Simulation summary

Zr6CuTe2 [P-62m] / r2SCAN / DOS at the Fermi level (SOC included) 0.47 per eV per atom
Fe3Ni4Ir [C2/m, no. 12] / r2SCAN / DOS at the Fermi level (SOC included) 0.56 per eV per atom / E_coh (SOC) 4.91 eV per atom
CaLa2Bi9 [P4/mmm, no. 123] / r²SCAN+rVV10 / DOS at the Fermi level (SOC included) 0.69 per eV per atom
Au7Zn5 [C2/m] / r2SCAN / DOS at the Fermi level (SOC included) 0.26 per eV per atom